DFT results

SrCa (Pmma) was studied in r2SCAN, where its Im ε_inter at ħω = 3 eV equals 2.4 and its Im ε_inter at ħω = 5 eV equals 1.8. Ta2PtC (R-3m) was studied in r2SCAN, where its Im ε_inter at ħω = 0.5 eV equals 35, its Im ε_inter at ħω = 0.75 eV equals 38, its Im ε_inter at ħω = 1 eV equals 42, its Im ε_inter at ħω = 1.25 eV equals 26, its Im ε_inter at ħω = 1.5 eV equals 22 and its Im ε_inter at ħω = 2 eV equals 21.